{"compound": "Ba1 Ni3 O4", "space_group": "Cmmm", "system": "same cell size and shape as BaCu3O4", "method": "DFT-PBEsol", "remark": "without LO-TO splitting", "maximum zone-center phonon frequency (no LO-TO splitting) [cm^-1]": 569}
{"compound": "As1 B5 N3 P1", "space_group": "Imm2", "system": "strained +0.75% in shear between [001] and [100]", "method": "DFT-HSE06", "nearest-neighbor distance averaged over all atoms [angstrom]": 1.716, "shortest P–neighbor distance in the first coordination shell [angstrom]": 1.844, "longest P–neighbour distance in the first coordination sphere [angstrom]": 1.883}